With DFT (r2SCAN), we obtain for Co2SnTeTi2(112) (No. 122) (spin polarisation off) (remark: may be polar) a surface energy of 1.8 J/m².

With DFT (r2SCAN), we obtain for O20Ta7V3(111) (No. 65) a surface energy of 1.5 J/m².